## diamond (C), Cᵢ-Cᵢ complex, charge +1, C2h symmetry, local vibrational mode: the 3rd highest of 5 found about its light atoms, shared by the defect's C and C
r²SCAN results
remark: the defect has a further local mode, which wasn't calculated
proportion of the vibrational mode's kinetic energy carried by one atom of the defect's carbon pair: 0.36
proportion of the vibrational mode's kinetic energy carried by the other atom of the defect's C pair: 0.36
fraction of the mode's kinetic energy on one C atom 1.33 Å from the defect C (largest among 4 such atoms): 0.07
fraction of the mode's kinetic energy on one C atom 1.33 Å from the defect C (2nd largest among 4 such atoms): 0.07
fraction of the mode's kinetic energy on one C atom 1.33 Å from the defect C (3rd largest among 4 such atoms): 0.06
Ek(atom)/Ek(mode) for C at 1.33 Å from the defect C (rank 4 of 4 such atoms by decreasing share): 0.06

## 4H-SiC (P63mc), Cl on C's site next to interstitial H, 4H polytype, charge +1, C1 symmetry, local vibrational mode: the highest of 3, mainly a stretch of Si-H
r²SCAN results
mode kinetic energy fraction on the defect H: 0.98
angle between the c axis and the displacement of the defect H atom: 69 deg

## θ-Al2O3 (C2/m), F on O's site next to interstitial H, charge 0, at a 3-fold site of O, C1 symmetry, local vibrational mode: the 3rd highest of 3, a bend or wag of H across its bonds to Al and Al
r²SCAN results
mode kinetic energy fraction on the defect H: 0.93

## β-Si₃N₄ (#176), B_Si-Hf_Si complex, charge 0, C1 but nearly Cs symmetry, local vibrational mode: the 3rd highest of 3, mostly of atoms other than the defect's B, in a phonon gap
r²SCAN results
remark: may lie within the host's longitudinal optical band
squared amplitude of the normalised mass-weighted eigenvector on one N atom at a distance of 1.70 Å from the defect B: 0.35
fraction of the mode's kinetic energy on a nearby Si atom (larger contribution of 2 such atoms): 0.12
squared amplitude of the normalized mass-weighted eigenvector on a nearby Si atom (smaller value of 2 such atoms): 0.11
squared amplitude of the normalised mass-weighted eigenvector on one N atom at a distance of 1.58 Å from the defect B: 0.06
mode kinetic energy fraction on the defect B: 0.04
proportion of the vibrational mode's kinetic energy carried by an N neighbour 1.57 Å away from the B of the defect (greater share of 2 such neighbours): 0.03

## wurtzite GaN (#186), In_Ga-Hᵢ complex, charge +1, Cs symmetry, local vibrational mode: the 5th highest of 6, mostly of atoms other than the defect's H, in a phonon gap
r²SCAN results
squared amplitude of the normalised mass-weighted eigenvector on one N atom at a distance of 1.03 Å from the defect H: 0.78

## zircon-type HfSiO₄, Hᵢ-Hᵢ complex, charge -2, C2 symmetry, local vibrational mode: the 4th highest of 4, shared by the defect's H and H
r²SCAN results
proportion of the vibrational mode's kinetic energy carried by the other atom of the defect's H pair: 0.51
proportion of the vibrational mode's kinetic energy carried by one atom of the defect's hydrogen pair: 0.44
angle between the c axis and the displacement of the other of the two H atoms in the defect: 25 deg

## c-Si, Sb_Si-Hᵢ complex, charge 0, C3v symmetry, local vibrational mode: the highest of 2, mainly a stretch of Si-H
r²SCAN results
mode kinetic energy fraction on the defect H: 0.98
mode KE fraction on one Si (1.56 Å from defect H): 0.02
displacement angle θ relative to ⟨111⟩ (defect H): 0 deg

## monoclinic HfO₂, Nᵢ, charge +3, C1 symmetry, local vibrational mode: the 2nd highest of 3, mainly a stretch of O-N
r²SCAN results
mode kinetic energy fraction on the defect N: 0.63
squared amplitude of the normalised mass-weighted eigenvector on one O atom at a distance of 1.28 Å from the defect N: 0.33
squared amplitude of the normalised mass-weighted eigenvector on one O atom at a distance of 1.26 Å from the defect N: 0.03

## α-quartz SiO₂, Al_Si-C_O complex, charge +1, C1 symmetry, local vibrational mode: the only one, mainly a stretch of O-C
r²SCAN results
mode kinetic energy fraction on the defect C: 0.58
squared amplitude of the normalised mass-weighted eigenvector on one O atom at a distance of 1.29 Å from the defect C: 0.39
angle between the c axis and the displacement of the defect C atom: 35 deg

## c-In₂O₃, C_O-Hᵢ complex, charge +1, C1 symmetry, local vibrational mode: the 2nd highest of 6, a bend or wag of H across its bond to C
r²SCAN results
mode kinetic energy fraction on the defect H: 0.87
mode kinetic energy fraction on the defect C: 0.08
squared amplitude of the normalised mass-weighted eigenvector on one O atom at a distance of 1.49 Å from the defect C: 0.05
displacement angle θ relative to ⟨110⟩ (defect H): 19 deg

## wurtzite ZnO, Oᵢ, charge 0, C1 but nearly Cs symmetry, local vibrational mode: the 4th highest of 4, in a phonon gap
r²SCAN results
mode kinetic energy fraction on the defect O: 0.28
fraction of the mode's kinetic energy on one O atom 1.47 Å from the defect O atom: 0.23
fraction of the mode's kinetic energy on a Zn atom 1.94 Å from the defect's O atom (larger fraction of 2 such atoms): 0.09
fraction of the mode's kinetic energy on a nearby Zn atom (larger contribution of 2 such atoms): 0.09
fraction of the mode's kinetic energy on a Zn atom 1.94 Å from the defect's O atom (smaller fraction of 2 such atoms): 0.09
squared amplitude of the normalized mass-weighted eigenvector on a nearby Zn atom (smaller value of 2 such atoms): 0.08

## 2H-MoS2 (P63/mmc), O on S's site next to W on Mo's site, 2H polytype, at the measured lattice, charge 0, Cs symmetry, local vibrational mode: the 3rd highest of 3
r²SCAN results
remark: may lie within the host's longitudinal optical band
mode kinetic energy fraction on the defect O: 0.87
fraction of the mode's kinetic energy on a Mo atom 2.08 Å from the defect's O atom (larger fraction of 2 such atoms): 0.05
fraction of the mode's kinetic energy on a Mo atom 2.08 Å from the defect's O atom (smaller fraction of 2 such atoms): 0.04
angle between the c axis and the displacement of the defect O atom: 89 deg

## diamond-cubic Ge (Fd-3m), P on Ge's site, at the measured lattice, charge +1, Td symmetry, local vibrational mode: the only one, 3-fold degenerate
r²SCAN results
mode kinetic energy fraction on the defect P: 0.77
fraction of the mode's kinetic energy on a Ge atom 2.42 Å from the defect's P atom (largest fraction among 4 such atoms): 0.05
fraction of the mode's kinetic energy on a Ge atom 2.42 Å from the defect's P atom (2nd largest fraction among 4 such atoms): 0.05
3rd largest fractional contribution to the mode kinetic energy among the 4 Ge neighbors 2.42 Å away from the P of the defect: 0.05
fraction of the mode's kinetic energy on a Ge atom 2.42 Å from the defect's P atom (4th largest fraction among 4 such atoms): 0.05

## beta-Ga₂O₃ (#12), In_Ga-Hᵢ complex, charge +1, at a 6-fold site of Ga, C1 symmetry, local vibrational mode: the highest of 3, mainly a stretch of O-H
r²SCAN results
mode kinetic energy fraction on the defect H: 0.94
squared amplitude of the normalised mass-weighted eigenvector on one O atom at a distance of 1.00 Å from the defect H: 0.06

## m-ZrO₂, Oᵢ-Oᵢ complex, charge +2, C1 symmetry, local vibrational mode: the highest of 2, mainly a stretch of O-O
r²SCAN results
share of the mode's kinetic energy (on the defect's O with the longer distance to its nearest O): 0.50
fraction of the mode's kinetic energy on one O atom 1.48 Å from the defect O atom: 0.49

## monoclinic ZnGaInO₄ (#10), Fᵢ, Ga and Zn ordered in rows, charge -1, Cs symmetry, local vibrational mode: the 3rd highest of 3, mostly of atoms other than the defect's F
r²SCAN results
remark: may lie within the host's longitudinal optical band
squared amplitude of the normalised mass-weighted eigenvector on one O atom at a distance of 2.41 Å from the defect F: 0.73
mode KE fraction on one nearby Ga: 0.06
mode kinetic energy fraction on the defect F: 0.05